DFT results

* short-circuited Pt/BaTiO3/Pt heterostructure (tetragonal P4mm film, all layers (001)-oriented), single-domain slab of 16 cation layers, bottom plane TiO2, top plane BaO, fcc Pt constrained to the slab's in-plane lattice, abrupt contacts, initially downward polarization spontaneously reversed to upward: r2SCAN+rVV10 (remark: the same calculation in HSE06 missed its lab check) E_C − E_F at the interface that the polarisation points away from 0.42 eV, conduction-band offset from the electrode Fermi level (P toward the interface) 1.07 eV, hole barrier Φ_h at the interface with negative bound polarization charge 1.82 eV, hole Schottky barrier height with polarization pointing toward the interface 1.17 eV
* shorted metal-ferroelectric-metal structure of Pca2_1 Hf0.5Zr0.5O2(001) with W(110) as top and bottom electrodes, abrupt single-domain model, ordered alloy of 8 cation layers, bcc W coherently strained to the film, cubic fluorite as the polarization reference, full La substitution of the terminal cations and 1/2 O vacancies per terminal cation at the top interface, polarized upward: PBEsol on r2SCAN+rVV10 geometries (remark: the same calculation in HSE06 missed its lab check) E_C − E_F at the interface that the polarisation points away from 1.25 eV, conduction-band offset from the electrode Fermi level (P toward the interface) 1.34 eV, hole barrier Φ_h at the interface with negative bound polarization charge 2.77 eV, hole Schottky barrier height with polarization pointing toward the interface 2.69 eV
* shorted capacitor of polar (Pca21) Hf0.5Zr0.5O2 (001) on Ti-ended TiN(111) and under W(110), 8 cation planes thick, ordered alloy, rock-salt TiN and bcc W strained to fit the film, abrupt single-domain model, polarization counted from cubic fluorite, polarized away from the top interface: LDA on r2SCAN+rVV10 geometries (remark: the same calculation in HSE06 missed its lab check; the film became distorted at an interface) E_C − E_F at the interface that the polarisation points away from 1.06 eV, conduction-band offset from the electrode Fermi level (P toward the interface) 0.38 eV, hole barrier Φ_h at the interface with negative bound polarization charge 2.88 eV, hole Schottky barrier height with polarization pointing toward the interface 3.57 eV
* (0001)-oriented wurtzite AlN between shorted (110)-oriented tungsten electrodes, 12 cation layers thick, bcc W strained to match the film, abrupt interfaces, single domain: r2SCAN+rVV10 (remark: the same calculation in HSE06 missed its lab check) E_C − E_F at the interface that the polarisation points away from 2.09 eV, conduction-band offset from the electrode Fermi level (P toward the interface) 2.97 eV, hole barrier Φ_h at the interface with negative bound polarization charge 2.85 eV, hole Schottky barrier height with polarization pointing toward the interface 1.98 eV
* (0001)-oriented wurtzite AlN between shorted (110)-oriented molybdenum electrodes, 6 cation layers thick, bcc Mo strained to match the film, abrupt interfaces, single domain: RPBE on r2SCAN+rVV10 geometries (remark: the same calculation in HSE06 missed its lab check; the film is so thin that its interfaces distort its middle) E_C − E_F at the interface that the polarisation points away from 1.92 eV, conduction-band offset from the electrode Fermi level (P toward the interface) 2.54 eV, hole barrier Φ_h at the interface with negative bound polarization charge 2.44 eV, hole Schottky barrier height with polarization pointing toward the interface 1.82 eV
* Pca2_1 Hf0.5Zr0.5O2(001) ferroelectric capacitor with VN(110) top and bottom electrodes in short circuit, 8 cation planes thick, ordered alloy, rock-salt VN strained to fit the film, single domain, polarization counted from cubic fluorite: HSE06 band edges on the r2SCAN+rVV10 line-up (remark: this method missed its lab check; the electrode is strained by up to 6.4%; an electrode reconstructed; an interface reacted) E_C − E_F at the interface that the polarisation points away from 2.34 eV, conduction-band offset from the electrode Fermi level (P toward the interface) 2.01 eV, hole barrier Φ_h at the interface with negative bound polarization charge 3.44 eV, hole Schottky barrier height with polarization pointing toward the interface 3.77 eV
* short-circuited Al(111)/ZrO2(111)/Al(111) capacitor with the film in the ferroelectric Pca2_1 phase, thickness 6 cation planes, fcc-Al strained in plane to the ferroelectric, atomically sharp interfaces, monodomain, polarization with respect to the cubic fluorite phase: PBEsol on r2SCAN+rVV10 geometries (remark: the same calculation in HSE06 missed its lab check) E_C − E_F at the interface that the polarisation points away from 0.68 eV, conduction-band offset from the electrode Fermi level (P toward the interface) 0.79 eV, hole barrier Φ_h at the interface with negative bound polarization charge 3.16 eV, hole Schottky barrier height with polarization pointing toward the interface 3.05 eV
* short-circuited Pt/PbTiO3/Pt heterostructure (tetragonal P4mm film, all layers (001)-oriented), 25 cation planes thick, ending in PbO, fcc Pt strained to fit the film, abrupt single-domain model: PBEsol with a finer k-mesh on r2SCAN+rVV10 geometries (remark: the same calculation in HSE06 missed its lab check) E_C − E_F at the interface that the polarisation points away from 1.09 eV, conduction-band offset from the electrode Fermi level (P toward the interface) 0.76 eV, hole barrier Φ_h at the interface with negative bound polarization charge 0.60 eV, hole Schottky barrier height with polarization pointing toward the interface 0.94 eV
* a shorted capacitor of wurtzite Al0.67Sc0.33N (0001) between Si-ended CoSi2(111) electrodes, 8 cation planes thick, ordered alloy with zigzag chains of the rarer cation, fluorite-type CoSi2 strained to fit the film, abrupt single-domain model: RPBE on r2SCAN+rVV10 geometries (remark: the same calculation in HSE06 missed its lab check; an electrode reconstructed) E_C − E_F at the interface that the polarisation points away from 0.84 eV, conduction-band offset from the electrode Fermi level (P toward the interface) 1.00 eV, hole barrier Φ_h at the interface with negative bound polarization charge 2.14 eV, hole Schottky barrier height with polarization pointing toward the interface 1.98 eV
* a shorted capacitor of polar (Pca21) Hf0.5Zr0.5O2 (001) between Mo(110) electrodes, 8 cation planes thick, ordered alloy, at +1% biaxial strain, bcc Mo strained to fit the film, abrupt single-domain model, polarization counted from cubic fluorite: TASK on r2SCAN+rVV10 geometries (remark: the same calculation in HSE06 missed its lab check) E_C − E_F at the interface that the polarisation points away from 1.88 eV, conduction-band offset from the electrode Fermi level (P toward the interface) 1.47 eV, hole barrier Φ_h at the interface with negative bound polarization charge 3.46 eV, hole Schottky barrier height with polarization pointing toward the interface 3.87 eV
* short-circuited Rh(111)/Hf0.5Zr0.5O2(111)/Rh(111) capacitor with the film in the ferroelectric Pca2_1 phase, t_FE = 8 cation layers, ordered alloy, Rh (FCC) strained to match the FE, single domain, abrupt metal/FE interfaces, P = 0 for cubic fluorite: PBEsol on r2SCAN+rVV10 geometries (remark: the same calculation in HSE06 missed its lab check) E_C − E_F at the interface that the polarisation points away from 1.79 eV, conduction-band offset from the electrode Fermi level (P toward the interface) 1.89 eV, hole barrier Φ_h at the interface with negative bound polarization charge 2.23 eV, hole Schottky barrier height with polarization pointing toward the interface 2.13 eV
* shorted metal-ferroelectric-metal structure of Pca2_1 ZrO2(001) with Re(0001) as top and bottom electrodes, thickness 8 cation layers, hcp-Re strained to the film's in-plane lattice, single domain, abrupt interfaces, cubic fluorite as the polarization reference: LDA on r2SCAN+rVV10 geometries (remark: the same calculation in HSE06 missed its lab check; the electrode is strained by up to 6.0%) E_C − E_F at the interface that the polarisation points away from 1.26 eV, conduction-band offset from the electrode Fermi level (P toward the interface) 1.76 eV, hole barrier Φ_h at the interface with negative bound polarization charge 2.58 eV, hole Schottky barrier height with polarization pointing toward the interface 2.07 eV
* capacitor at V = 0 (film: wurtzite GaN (0001), both electrodes: IrO2 (101) with O termination), rutile IrO2 strained onto a monodomain film 8 cation planes thick: RPBE on r2SCAN+rVV10 geometries (remark: the same calculation in HSE06 missed its lab check; the electrode is strained by up to 5.6%; an interface reacted; in GaN, electron barriers came out too high and hole barriers too low) E_C − E_F at the interface that the polarisation points away from 0.57 eV, conduction-band offset from the electrode Fermi level (P toward the interface) 1.18 eV, hole barrier Φ_h at the interface with negative bound polarization charge 1.45 eV, hole Schottky barrier height with polarization pointing toward the interface 0.84 eV
* capacitor at V = 0 (film: wurtzite AlN (0001), both electrodes: VN (111) with N termination), thickness 8 cation planes, B1-VN strained in plane to the ferroelectric, atomically sharp interfaces, monodomain: PBEsol with a finer k-mesh on r2SCAN+rVV10 geometries (remark: the same calculation in HSE06 missed its lab check; the electrode is strained by up to 5.6%; an electrode reconstructed) E_C − E_F at the interface that the polarisation points away from 3.02 eV, conduction-band offset from the electrode Fermi level (P toward the interface) 3.50 eV, hole barrier Φ_h at the interface with negative bound polarization charge 1.22 eV, hole Schottky barrier height with polarization pointing toward the interface 0.74 eV
* shorted ferroelectric capacitor whose RuO2(110) electrodes meet the P4mm BaTiO3(001) film with their O planes, 11 cation planes thick, ending in BaO, rutile RuO2 strained to fit the film, single domain: LDA on r2SCAN+rVV10 geometries (remark: the same calculation in HSE06 missed its lab check; an interface reacted; sensitive to spin) E_C − E_F at the interface that the polarisation points away from 0.55 eV, conduction-band offset from the electrode Fermi level (P toward the interface) 0.48 eV, hole barrier Φ_h at the interface with negative bound polarization charge 1.20 eV, hole Schottky barrier height with polarization pointing toward the interface 1.28 eV
* a shorted capacitor of tetragonal (P4mm) PbTiO3 (001) between SrO-ended SrNbO3(001) electrodes, 17 cation planes thick, ending in TiO2, cubic perovskite SrNbO3 strained to fit the film, abrupt single-domain model: spin-polarized r2SCAN+rVV10 on geometries relaxed without spin (remark: the same calculation in HSE06 missed its lab check; sensitive to the k-mesh; carriers spilled into the film in r2SCAN+rVV10, so barriers and fields reflect a pinned band edge, not the interface) E_C − E_F at the interface that the polarisation points away from -0.02 eV, conduction-band offset from the electrode Fermi level (P toward the interface) -0.49 eV, hole barrier Φ_h at the interface with negative bound polarization charge 1.93 eV, hole Schottky barrier height with polarization pointing toward the interface 2.40 eV
* a shorted capacitor of tetragonal (P4mm) BaTiO3 (001) between V(001) electrodes, 16 cation planes thick, ending in TiO2 below and BaO above, bcc V strained to fit the film, abrupt single-domain model, polarized away from the top interface: RPBE on r2SCAN+rVV10 geometries (remark: the same calculation in HSE06 missed its lab check; the electrode is strained by up to 5.9%; carriers spilled into the film in r2SCAN+rVV10, so barriers and fields reflect a pinned band edge, not the interface) E_C − E_F at the interface that the polarisation points away from -0.39 eV, conduction-band offset from the electrode Fermi level (P toward the interface) -0.05 eV, hole barrier Φ_h at the interface with negative bound polarization charge 2.30 eV, hole Schottky barrier height with polarization pointing toward the interface 1.96 eV
* capacitor at V = 0 (film: wurtzite AlN (0001), both electrodes: NiAl (001) with Ni termination), 8 cation layers thick, CsCl-type NiAl strained to match the film, abrupt interfaces, single domain: PBEsol with a finer k-mesh on r2SCAN+rVV10 geometries (remark: the same calculation in HSE06 missed its lab check; the electrode is strained by up to 6.0%) E_C − E_F at the interface that the polarisation points away from 2.90 eV, conduction-band offset from the electrode Fermi level (P toward the interface) 2.33 eV, hole barrier Φ_h at the interface with negative bound polarization charge 1.31 eV, hole Schottky barrier height with polarization pointing toward the interface 1.88 eV
* w-Al0.67Sc0.33N(0001) capacitor with RuO2-terminated SrRuO3(001) electrodes under short-circuit boundary conditions, 8 cation planes thick, ordered alloy with zigzag chains of the rarer cation, cubic perovskite SrRuO3 strained to fit the film, single domain: HSE06 band edges on the r2SCAN+rVV10 line-up (remark: this method missed its lab check; the electrode is strained by up to 6.2%; an electrode reconstructed; an interface reacted; a band edge is near the Fermi level in r2SCAN+rVV10, so carriers may spill into the film) E_C − E_F at the interface that the polarisation points away from 3.11 eV, conduction-band offset from the electrode Fermi level (P toward the interface) 1.77 eV, hole barrier Φ_h at the interface with negative bound polarization charge 0.64 eV, hole Schottky barrier height with polarization pointing toward the interface 1.97 eV
* BaTiO3(001) thin-film capacitor (polar tetragonal P4mm phase) with Co-terminated CoAl(001) electrodes at zero bias (short circuit), 16 cation planes thick, ending in TiO2 below and BaO above, CsCl-type CoAl strained to fit the film, abrupt single-domain model, polarized toward the top interface: RPBE on r2SCAN+rVV10 geometries (remark: the same calculation in HSE06 missed its lab check; carriers spilled into the film in r2SCAN+rVV10, so barriers and fields reflect a pinned band edge, not the interface) E_C − E_F at the interface that the polarisation points away from 0.42 eV, conduction-band offset from the electrode Fermi level (P toward the interface) -0.20 eV, hole barrier Φ_h at the interface with negative bound polarization charge 1.47 eV, hole Schottky barrier height with polarization pointing toward the interface 2.09 eV
* a shorted capacitor of wurtzite Al0.67Sc0.33N (0001) between Pt(111) electrodes, 8 cation planes thick, ordered alloy with zigzag chains of the rarer cation, fcc Pt strained to fit the film, abrupt single-domain model, with 1/3 N removed and 1/3 O added for each outermost cation at its top interface, polarized away from the top interface: PBEsol on r2SCAN+rVV10 geometries (remark: the same calculation in HSE06 missed its lab check) E_C − E_F at the interface that the polarisation points away from 1.70 eV, conduction-band offset from the electrode Fermi level (P toward the interface) 1.87 eV, hole barrier Φ_h at the interface with negative bound polarization charge 1.16 eV, hole Schottky barrier height with polarization pointing toward the interface 0.99 eV
* shorted capacitor of monoclinic (P21/c) Hf0.5Zr0.5O2 (001) between Si-ended CoSi2(001) electrodes, 8 cation planes thick, ordered alloy, clamped to the polar phase's lattice, twofold axis a along the polar phase's long axis, fluorite-type CoSi2 strained to fit the film, abrupt single-domain model: HSE06 band edges on the r2SCAN+rVV10 line-up (remark: this method missed its lab check; the electrode is strained by up to 5.1%) mean electron SBH of the two contacts 1.15 eV, hole barrier height averaged over both interfaces 4.31 eV
* a shorted capacitor of polar (Pca21) Hf0.5Zr0.5O2 (001) between Ti-ended TiN(111) electrodes, 8 cation planes thick, ordered alloy, rock-salt TiN strained to fit the film, abrupt single-domain model, polarization counted from cubic fluorite, with Ti in place of all the outermost cations at its top interface, polarized away from the top interface: PBEsol with a finer k-mesh on r2SCAN+rVV10 geometries (remark: the same calculation in HSE06 missed its lab check; the film became distorted at an interface) E_C − E_F at the interface that the polarisation points away from 1.11 eV, conduction-band offset from the electrode Fermi level (P toward the interface) 0.40 eV, hole barrier Φ_h at the interface with negative bound polarization charge 2.89 eV, hole Schottky barrier height with polarization pointing toward the interface 3.61 eV
* ferroelectric Pca2_1 HfO2(001) film sandwiched between O-terminated RuO2(100) electrodes under short-circuit conditions, 8 cation planes thick, rutile RuO2 strained to fit the film, abrupt single-domain model, polarization counted from cubic fluorite: RPBE on r2SCAN+rVV10 geometries (remark: the same calculation in HSE06 missed its lab check; an electrode reconstructed; sensitive to spin) E_C − E_F at the interface that the polarisation points away from 3.74 eV, conduction-band offset from the electrode Fermi level (P toward the interface) 2.18 eV, hole barrier Φ_h at the interface with negative bound polarization charge 0.78 eV, hole Schottky barrier height with polarization pointing toward the interface 2.35 eV